{"formula": "gas-phase reaction Ru(C2H5)Cp(CO)2 + SiH(OSiH3)3 → RuHCp(CO)2 + Si(OSiH3)3(CH2CH3)", "case": "second reactant: a molecular model of a hydride; surface modeled: silica", "xc": "ωB97X-D3(BJ)", "Ru-C distance (reacting bond in the first reactant) [Å]": 2.13, "Ru-C Mayer bond order (reacting bond in the first reactant)": 0.91, "Hirshfeld charge on the Ru in the first reactant [e]": 0.33, "Si-H distance (reacting bond in the second reactant) [Å]": 1.47, "Si-H Mayer bond order (reacting bond in the second reactant)": 0.97, "Hirshfeld charge on the Si at the reaction site in the second reactant [e]": 0.56}
{"formula": "gaseous Ru(CO)4(N2)⁺", "case": "doublet, cation of: tetracarbonyl(dinitrogen)ruthenium", "xc": "ωB97X-D3(BJ)", "Ru-C distance (center to ligand) [Å]": 1.997, "Ru-N distance (center to ligand) [Å]": 2.286, "smallest C-Ru-C angle [degrees]": 90, "largest C-Ru-C angle [degrees]": 173, "C-Ru-N angle [degrees]": 94}
{"formula": "reactant complex of the gas-phase reaction Ru(EtCp)(dmpd) + Si(OH)4 → Ru(OSi(OH)3)(EtCp) + Hdmpd", "case": "singlet; second reactant: a molecular model of a silanol, in a model with no Si-H; surface modeled: silica; Hdmpd: 2,4-dimethyl-1,3-pentadiene, dmpd: 2,4-dimethylpentadienyl", "xc": "ωB97X-D3(BJ)", "Ru-C distance (bond that the reaction breaks) [Å]": 2.14, "Ru-C Mayer bond order (bond that the reaction breaks)": 2.98, "H-O distance (bond that the reaction breaks) [Å]": 0.98, "H-O Mayer bond order (bond that the reaction breaks)": 0.85, "Ru-O distance (bond that the reaction forms) [Å]": 3.55, "Ru-O Mayer bond order (bond that the reaction forms)": 0.00}
{"formula": "the gas-phase reaction Ru(cyclo[CHCHCHCHN])(EtCp) + Si(OH)(NH2)3 → Ru(cyclo[CHCHCHCHN])(OSi(NH2)3) + EtCpH", "case": "second reactant: a molecular model of a silanol on nitride; surface modeled: silicon nitride; EtCpH: 1-ethylcyclopentadiene", "xc": "ωB97X-D3(BJ)", "Ru-C distance (reacting bond in the first reactant) [Å]": 2.16, "Ru-C Mayer bond order (reacting bond in the first reactant)": 2.51, "Hirshfeld charge on the Ru in the first reactant [e]": 0.31, "H-O distance (reacting bond in the second reactant) [Å]": 0.96, "H-O Mayer bond order (reacting bond in the second reactant)": 0.94}
{"formula": "gaseous RuCp⁺", "case": "singlet, cation of: (cyclopentadienyl)ruthenium", "xc": "ωB97X-D3(BJ)", "Ru-C distance (center to ligand) [Å]": 2.093}
{"formula": "gaseous Ru(CO)3(tBu-dad)", "case": "tBu-dad: 1,4-di-tert-butyl-1,4-diazabutadiene", "xc": "PBE0-D3(BJ)", "Ru-C distance (centre to ligand) [Å]": 1.887, "Ru-N distance (centre to ligand) [Å]": 2.073, "intrinsic atomic orbital charge on the central Ru [e]": 0.67, "Bader charge on the central Ru [e]": 0.94}
{"formula": "gaseous RuMeCl3⁻", "case": "doublet, anion of: trichloro(methyl)ruthenium", "xc": "ωB97X-D3(BJ)", "remark": "a ground state's spin is unsure", "Ru-C distance [Å]": 1.994, "shortest Ru-Cl distance (center to ligand) [Å]": 2.248, "longest Ru-Cl distance (center to ligand) [Å]": 2.309, "smallest C-Ru-Cl angle [degrees]": 97, "largest C-Ru-Cl angle [degrees]": 105, "smallest Cl-Ru-Cl angle [degrees]": 101}
{"formula": "product complex of the gas-phase ligand exchange Ru(CH3)Cp(CO)2 + BH3 → RuHCp(CO)2 + BH2CH3", "case": "calculated as a singlet", "xc": "ωB97X-D3(BJ)", "Ru-C distance (bond that the reaction breaks) [Å]": 3.72, "Ru-C Mayer bond order (bond that the reaction breaks)": 0.00, "B-H distance (bond that the reaction breaks) [Å]": 1.51, "B-H Mayer bond order (bond that the reaction breaks)": 0.27, "Ru-H distance (bond that the reaction forms) [Å]": 1.63, "Ru-H Mayer bond order (bond that the reaction forms)": 0.60}
{"formula": "product complex of the gas-phase silylation Ru(EtCp)(dmpd) + SiH4 → Ru(SiH3)(dmpd) + EtCpH", "case": "singlet; EtCpH: 1-ethylcyclopentadiene, dmpd: 2,4-dimethylpentadienyl", "xc": "ωB97X-D3(BJ)", "Ru-C distance (bond that the reaction breaks) [Å]": 2.13, "Ru-C Mayer bond order (bond that the reaction breaks)": 2.25, "H-Si distance (bond that the reaction breaks) [Å]": 2.57, "H-Si Mayer bond order (bond that the reaction breaks)": 0.00, "Ru-Si distance (bond that the reaction forms) [Å]": 2.37, "Ru-Si Mayer bond order (bond that the reaction forms)": 0.84}
{"formula": "gas-phase silylation Ru(C2H5)Cp(CO)2 + SiH4 → Ru(C2H5)(SiH3)(CO)2 + CpH", "xc": "ωB97X-D3(BJ)", "Ru-C distance (reacting bond in the first reactant) [Å]": 2.25, "Ru-C Mayer bond order (reacting bond in the first reactant)": 1.82, "Hirshfeld charge on the Ru in the first reactant [e]": 0.33, "H-Si distance (reacting bond in the second reactant) [Å]": 1.48, "H-Si Mayer bond order (reacting bond in the second reactant)": 0.96}
{"formula": "transition state of the gas-phase reaction Ru(C2H5)Cp(CO)2 + B(OH)(OSiH3)2 → Ru(OB(OSiH3)2)Cp(CO)2 + C2H6", "case": "singlet path, step 2 of 2; second reactant: a molecular model of boron's hydroxyl; surface modeled: silica", "xc": "ωB97X-D3(BJ)", "Ru-C distance (bond that the reaction breaks) [Å]": 2.85, "Ru-C Mayer bond order (bond that the reaction breaks)": 0.22, "H-O distance (bond that the reaction breaks) [Å]": 2.18, "H-O Mayer bond order (bond that the reaction breaks)": 0.00, "Ru-O distance (bond that the reaction forms) [Å]": 2.76, "Ru-O Mayer bond order (bond that the reaction forms)": 0.12}
{"formula": "product complex of the gas-phase ligand exchange Ru(CH3)Cp(CO)2 + AlH3 → RuHCp(CO)2 + AlH2(CH3)", "case": "calculated as a singlet", "xc": "ωB97X-D3(BJ)", "Ru-C distance (bond that the reaction breaks) [Å]": 4.02, "Ru-C Mayer bond order (bond that the reaction breaks)": 0.00, "Al-H distance (bond that the reaction breaks) [Å]": 1.94, "Al-H Mayer bond order (bond that the reaction breaks)": 0.20, "Ru-H distance (bond that the reaction forms) [Å]": 1.61, "Ru-H Mayer bond order (bond that the reaction forms)": 0.68}
{"formula": "gaseous Ru(CO)4(PH3)⁺", "case": "doublet, cation of: tetracarbonyl(phosphine)ruthenium", "xc": "ωB97X-D3(BJ)", "Ru-C distance (center to ligand) [Å]": 1.982, "Ru-P distance [Å]": 2.334, "smallest C-Ru-C angle [degrees]": 90, "largest C-Ru-C angle [degrees]": 171, "smallest C-Ru-P angle [degrees]": 94, "largest C-Ru-P angle [degrees]": 95}
{"formula": "the gas-phase reaction Ru(EtCp)2 + Si(NH2)4 → Ru(NHSi(NH2)3)(EtCp) + EtCpH", "case": "second reactant: a molecular model of an amino group; surface modeled: silicon nitride; EtCpH: 1-ethylcyclopentadiene", "xc": "ωB97X-D3(BJ)", "Ru-C distance (reacting bond in the first reactant) [Å]": 2.16, "Ru-C Mayer bond order (reacting bond in the first reactant)": 2.42, "Hirshfeld charge on the Ru in the first reactant [e]": 0.30, "H-N distance (reacting bond in the second reactant) [Å]": 1.01, "H-N Mayer bond order (reacting bond in the second reactant)": 0.95}
{"formula": "product complex of the gas-phase reaction RuCp2 + Si(CH3)(OSiH3)3 → Ru(CH3)Cp + Si(OSiH3)3(cyclo[CHCHCHCHCH])", "case": "singlet; second reactant: a molecular model of a methyl; surface modeled: a low-k organosilicate", "xc": "ωB97X-D3(BJ)", "Ru-C distance (bond that the reaction breaks) [Å]": 2.10, "Ru-C Mayer bond order (bond that the reaction breaks)": 2.51, "Si-C distance (bond that the reaction breaks) [Å]": 3.16, "Si-C Mayer bond order (bond that the reaction breaks)": 0.04, "Ru-C distance (bond that the reaction forms) [Å]": 2.14, "Ru-C Mayer bond order (bond that the reaction forms)": 0.86}
{"formula": "gaseous Ru(CO)(PF3)", "case": "name: carbonyl(trifluorophosphine)ruthenium", "xc": "ωB97X-D3(BJ)", "remark": "a ground state's spin is unsure", "Ru-C distance [Å]": 1.787, "Ru-P distance [Å]": 2.075, "C-Ru-P angle [degrees]": 86}
{"formula": "the transition state of the gas-phase ligand exchange Ru(CH3)Cp(CO)2 + BH3 → RuHCp(CO)2 + BH2CH3", "case": "singlet path", "xc": "ωB97X-D3(BJ)", "Ru-C distance (breaking bond) [Å]": 2.49, "Ru-C Mayer bond order (breaking bond)": 0.36, "B-H distance (breaking bond) [Å]": 1.22, "B-H Mayer bond order (breaking bond)": 0.81, "Ru-H distance (forming bond) [Å]": 2.43, "Ru-H Mayer bond order (forming bond)": 0.10}
{"formula": "gas-phase silylation Ru(CH3)Cp(CO)2 + SiH4 → Ru(SiH3)Cp(CO)2 + CH4", "xc": "ωB97X-D3(BJ)", "Ru-C distance (reacting bond in the first reactant) [Å]": 2.12, "Ru-C Mayer bond order (reacting bond in the first reactant)": 0.94, "Hirshfeld charge on the Ru in the first reactant [e]": 0.33, "H-Si distance (reacting bond in the second reactant) [Å]": 1.48, "H-Si Mayer bond order (reacting bond in the second reactant)": 0.96}
{"formula": "gas-phase ligand exchange Ru(EtCp)(dmpd) + Al(CH3)3 → Ru(EtCp)(CH3) + Al(dmpd)(CH3)2", "case": "dmpd: 2,4-dimethylpentadienyl", "xc": "ωB97X-D3(BJ)", "Ru-C distance (new bond in the first product) [Å]": 2.06, "Ru-C Mayer bond order (new bond in the first product)": 0.93, "Hirshfeld charge on the Ru in the first product [e]": 0.36, "Al-C distance (new bond in the second product) [Å]": 1.99, "Al-C Mayer bond order (new bond in the second product)": 1.44, "Hirshfeld charge on the Al in the second product [e]": 0.46}
{"formula": "gas-phase reaction Ru(EtCp)2 + C6H5OH → Ru(OC6H5)(EtCp) + EtCpH", "case": "second reactant: a molecular model of a phenolic hydroxyl; surface modeled: an oxidised carbon mask, or a resist; EtCpH: 1-ethylcyclopentadiene", "xc": "ωB97X-D3(BJ)", "Ru-C distance (reacting bond in the first reactant) [Å]": 2.16, "Ru-C Mayer bond order (reacting bond in the first reactant)": 2.42, "Hirshfeld charge on the Ru in the first reactant [e]": 0.30, "H-O distance (reacting bond in the second reactant) [Å]": 0.96, "H-O Mayer bond order (reacting bond in the second reactant)": 0.96}
{"formula": "the gas-phase ligand exchange Ru(C2H5)Cp(CO)2 + Al(CH3)3 → Ru(CH3)Cp(CO)2 + Al(C2H5)(CH3)2", "xc": "ωB97X-D3(BJ)", "Ru-C distance (reacting bond in the first reactant) [Å]": 2.13, "Ru-C Mayer bond order (reacting bond in the first reactant)": 0.91, "Hirshfeld charge on the Ru in the first reactant [e]": 0.33, "Al-C distance (reacting bond in the second reactant) [Å]": 1.96, "Al-C Mayer bond order (reacting bond in the second reactant)": 1.05, "Hirshfeld charge on the Al in the second reactant [e]": 0.59}
{"formula": "transition state of the gas-phase protolysis Ru(EtCp)2 + N2H4 → Ru(NH2NH)(EtCp) + EtCpH", "case": "singlet path; EtCpH: 1-ethylcyclopentadiene", "xc": "ωB97X-D3(BJ)", "Ru-C distance (breaking bond) [Å]": 2.34, "Ru-C Mayer bond order (breaking bond)": 0.97, "H-N distance (breaking bond) [Å]": 1.30, "H-N Mayer bond order (breaking bond)": 0.37, "Ru-N distance (forming bond) [Å]": 2.06, "Ru-N Mayer bond order (forming bond)": 0.93}
{"formula": "intermediate of the gas-phase reaction RuCp2 + Si(NH2)4 → Ru(NH2)Cp + Si(NH2)3(cyclo[CHCHCHCHCH])", "case": "singlet, with both the old and the new bonds; second reactant: a molecular model of an amino group; surface modeled: silicon nitride", "xc": "ωB97X-D3(BJ)", "Ru-C distance (bond that the reaction breaks) [Å]": 2.20, "Ru-C Mayer bond order (bond that the reaction breaks)": 1.15, "Si-N distance (bond that the reaction breaks) [Å]": 1.95, "Si-N Mayer bond order (bond that the reaction breaks)": 0.78, "Ru-N distance (bond that the reaction forms) [Å]": 2.09, "Ru-N Mayer bond order (bond that the reaction forms)": 0.57}
{"formula": "transition state of the gas-phase reaction Ru(C2H5)Cp(CO)2 + Si(OH)(NH2)3 → Ru(OSi(NH2)3)(C2H5)(CO)2 + CpH", "case": "singlet path; second reactant: a molecular model of a silanol on nitride; surface modeled: silicon nitride", "xc": "ωB97X-D3(BJ)", "remark": "another of the model's groups binds in the highest saddle, which may lie too low", "Ru-C distance (breaking bond) [Å]": 2.62, "Ru-C Mayer bond order (breaking bond)": 0.54, "H-O distance (breaking bond) [Å]": 1.26, "H-O Mayer bond order (breaking bond)": 0.37, "Ru-O distance (forming bond) [Å]": 2.15, "Ru-O Mayer bond order (forming bond)": 0.36}